Simulation summary

Within the RPA on a reaction (on r2SCAN's orbitals), SnSiTe3 (space group #162) is found to have a RPA energy release (−ΔE) for the O2 uptake reaction of 8.81 eV per molecule.

Ag3HfTe4 (space group #215) was studied in the RPA on a reaction (on r2SCAN's orbitals), where its RPA energy release (−ΔE) for the O2 uptake reaction equals 10.48 eV per molecule.

CdP4 (space group #14) was studied in the RPA on a reaction (on r2SCAN's orbitals, with some energies from r2SCAN) (remark: with the correction of another form of a product), where its RPA energy release (−ΔE) for the O2 uptake reaction equals 6.25 eV per molecule.

Within the RPA on a reaction (on r2SCAN's orbitals), PbSiTe3 (space group #162) is found to have a RPA energy release (−ΔE) for the O2 uptake reaction of 9.24 eV per molecule.

Within the RPA on a reaction (on r2SCAN's orbitals), AlSiP3 (space group Pnma) is found to have a RPA energy release (−ΔE) for the O2 uptake reaction of 9.12 eV per molecule.